DFT results

With r²SCAN, we obtain for Sr2NbMoO6 [P4/mmm] a site magnetic moment (max.) of 1.03 μ_B, a magnetization of 0.00 T, a magnitude of the spin polarisation of the Fermi-level density of states of 0.0 % and an energy gain of the FM state over the most stable alternative spin configuration of -282.3 meV per magnetic atom. With r²SCAN, we obtain for Li2NiH4 [I4/mmm] an E_form of -0.29 eV/atom. Calculations on benitoite-type BaTiGe3O9 with r²SCAN+rVV10 yield a total magnetic moment per atom of 0.00 μB per atom. With PBEsol+DMFT at 600 K with a fixed double counting, paramagnetic, we obtain for CuTiSnS4 [Imma] (double counting: fixed, kelvin: 600) a theoretical paramagnetic-phase band gap from dynamical mean-field theory of 0.0 eV, a DMFT mass renormalization of 1.3, a coefficient of the T-linear electronic heat capacity per formula unit in DMFT of 12.7 mJ/(mol K²), a DMFT long-time local moment along one axis in the paramagnetic state, maximum over sites of 0.3 μ_B and a maximum DMFT instantaneous local moment √⟨m_z²⟩ of 1.51 μ_B. With r²SCAN, we obtain for MgRh2Bi [Fm-3m] a site magnetic moment (max.) of 0.43 μ_B, a magnetization of 0.15 T, a magnitude of the spin polarisation of the Fermi-level density of states of 32 % and an energy gain of the FM state over the most stable alternative spin configuration of 19 meV per magnetic atom. With r²SCAN+rVV10, we obtain for Na2GeP2Se6 [P312] an E_form of -0.52 eV/atom. With r²SCAN+D4, we obtain for P2S8 [P1] a crystal lattice energy of 145.3 kJ/mol. Calculations on VO2(B) with r²SCAN+U yield a theoretical density of 4.03 g/cm^3, an energy above the convex hull of competing phases of 8 meV atom⁻¹ and a DOS at the Fermi level of 0.25 per eV per atom. Experiment gives it a density of 4.05 g/cm³ (VO2(B)). Calculations on Ga2Se2S [Cc] with HSE yield a theoretical energy band gap of 2.68 eV. With r²SCAN, we obtain for SrCdGa [P-6m2] a theoretical energy band gap of 0.00 eV. Calculations on Rb3Au3Sn2 [R-3m] with r²SCAN yield a volume of 38.7 Å3/atom. Calculations on AgAu3Sn [P2_13] with r²SCAN yield a theoretical density of 14.03 g/cm^3, an energy above the convex hull of competing phases of 146 meV atom⁻¹, an E_coh of 3.23 eV/atom and a DOS at the Fermi level of 0.26 per eV per atom. Calculations on Na2AlCrO4 [Pmc2_1] with GGA-PBE yield a site magnetic moment (max.) of 2.36 μ_B, a magnetization of 0.00 T and an energy gain of the FM state over the most stable alternative spin configuration of -52 meV per magnetic atom. With HSE, we obtain for n = 2 Ruddlesden–Popper Sr3Ti2O7 a theoretical smallest valence-to-conduction band separation at the same k-point of 3.73 eV. With r²SCAN, we obtain for LiYSn [P-62m] a shear modulus of 40 GPa and a Young's modulus (Y) of 96 GPa. With r²SCAN+rVV10, we obtain for BaHfTe2Se [Pnma] a theoretical energy band gap of 0.62 eV. With HSE, we obtain for AlP [I-43d] a theoretical smallest valence-to-conduction band separation at the same k-point of 1.78 eV. Experimentally, AlP (F-43m) has a smallest direct gap of 3.62 eV. With r²SCAN+rVV10, we obtain for BiAlCl6 [P2_1] an E_form of -1.49 eV/atom. With r²SCAN, we obtain for the L12 Zr3Al (100) surface a specific surface energy of 1.79 J m⁻². Calculations on Ca4P2O [I4/mmm] with diffusion Monte Carlo on cohesion (with LDA's fixed nodes) yield a diffusion Monte Carlo cohesive energy of 4.27 eV/atom. Calculations on Sr2MnTcO6 [P4/mmm] with r²SCAN+U yield an E_form of -2.52 eV/atom. Calculations on KGd2Cl4F3 [Cmmm] with r²SCAN yield a theoretical density of 3.81 g/cm^3, an energy above the convex hull of competing phases of 55 meV atom⁻¹ and an E_coh of 4.90 eV/atom. Calculations on Be3P2 [P-4m2] with r²SCAN yield a shear modulus of 81 GPa and a Young's modulus (Y) of 191 GPa. With GGA-PBE, we obtain for YCu2 [Imma] a shear modulus of 21 GPa and a Young's modulus (Y) of 59 GPa.